## La4Ba3O9 (R3, No. 146)
r2SCAN meta-GGA results
remark: signs depend on the cell's orientation
NLO coefficient d11: -2.75 pm/V
NLO coefficient d33: 0.67 pm/V
NLO coefficient d22: -0.26 pm/V
NLO coefficient d31: -0.10 pm/V

## Gd3RbF10 (P63mc, No. 186)
r2SCAN meta-GGA results
maximum phonon frequency: 524 cm-1
first moment of the normalized phonon density of states: 230 cm-1
θD (from mean phonon frequency): 441 K
width of the largest phonon bandgap: 22 cm-1
ZPE: 42.8 meV/atom
gravimetric heat capacity at constant volume (298 K): 0.414 kJ/(kg K)

## GdVO4 (I41/a)
r2SCAN meta-GGA results
magnetization M: 0.00 μB per atom

## MgCa2Sb2 (Cmc21, No. 36)
r2SCAN+rVV10 results
averaged Ca self-IFC: 60 N/m
averaged Mg self-IFC: 80 N/m
averaged Sb self-IFC: 90 N/m